Simulation summary

amorphous HfO2 with 6.7 F per nm², reaction F* + HfCl4 → Cl* + HfFCl3 at a full inhibitor layer of aniline (bound by aniline → aniline*; 3.3 per nm²), 1.19 nm² cell, gas at 10 Pa
functional: transition-state theory on HSE06-D3(BJ)//r²SCAN+rVV10
remark: not checked against measurements; one patch of a glass that a learned potential made; the slab has a lower form; with estimated vibrations
log10 of the rate coefficient for desorption of the gaseous product in s⁻¹ at 250 °C: 12.8

pristine Cu(111), tris(tert-butoxy)(hydroxy)silane adsorbed on a full inhibitor layer of butanethiol (bound by BuSH → C4H9S* + ½ H2; 6.1 per nm²), less one molecule per cell,, supercell area of 1.48 nm²
functional: rev-vdW-DF2//r²SCAN+rVV10
remark: not checked against measurements
molecular ΔE_ads (negative for binding): -0.56 eV

pristine W(110), reaction MoO2(acac)2 → C10H13MoO6* + H* (by C-H scission; MoO2(acac)2 = bis(acetylacetonato)dioxomolybdenum) at a full inhibitor layer of acetylacetone (enol) (bound by Hacac → C5H7O2* + ½ H2; 2.7 per nm²), less one molecule per cell,, 1.48 nm² supercell, gas pressure 10 Pa
functional: transition-state theory on optB88-vdW//r²SCAN+rVV10
remark: not checked against measurements; assumes that the H is carried off; with estimated vibrations
log10 of the net turnover frequency in s⁻¹ at 150 °C, neglecting competing reactions: 4.2
log10 of the net turnover frequency in s⁻¹ at 250 °C, neglecting competing reactions: 4.1
log10 of the net turnover frequency in s⁻¹ at 350 °C, neglecting competing reactions: 4.1

bare TiN(100), reaction [C8H18O3P]* + Ru(tmm)(CO)3 → [C8H18O3P]Ru(tmm)(CO)2* + CO (Ru(tmm)(CO)3 = tricarbonyl(trimethylenemethane)ruthenium) at a full inhibitor layer of octylphosphonic acid (bound by OctPO3H2 → PC8H18O3* + ½ H2; 5.0 per nm²), less one molecule per cell,, 1.78 nm² cell
functional: rev-vdW-DF2//r²SCAN+rVV10
remark: not checked against measurements; from a constrained structure, not a true saddle; its electronic state is in doubt
activation barrier relative to the adsorbed state: 4.09 eV

amorphous SiO2 film surface with an areal OH density of 4.1/nm², reaction [C4H12NSi]* + RuCpEt(CO)2 → [C4H12NSi]Ru(C5H5)Et(CO)* + CO (RuCpEt(CO)2 = dicarbonyl(cyclopentadienyl)(ethyl)ruthenium) at a full inhibitor layer of bis(dimethylamino)dimethylsilane (bound by SiMe2(NMe2)2 + H* → SiC4H12N* + C2H7N; 2.1 per nm²), 1.45 nm² supercell, gas pressure 10 Pa
functional: transition-state theory on optB88-vdW//r²SCAN+rVV10
remark: not checked against measurements; from a constrained structure, not a true saddle; one patch of a glass that a learned potential made; the slab has a lower form; with estimated vibrations
log10 of the surface reaction rate constant relative to the adsorbed state, k in s⁻¹, T = 250 °C: -11.6

pristine Ru(0001), bis(ethylcyclopentadienyl)ruthenium adsorbed on a full inhibitor layer of 1-hexene (bound by BuCHCH2 → C6H11* + ½ H2; 4.4 per nm²), less one molecule per cell,, 1.57 nm² supercell, gas pressure 10 Pa
functional: transition-state theory on optB88-vdW//r²SCAN+rVV10
remark: not checked against measurements; with estimated vibrations
log10 θ_mol,eq (fractional, non-reactive) at 250 °C: -2.8